Simulation summary

- VTa8 (space group I4/mmm): DFT-PBEsol volume 17.2 Å³ per atom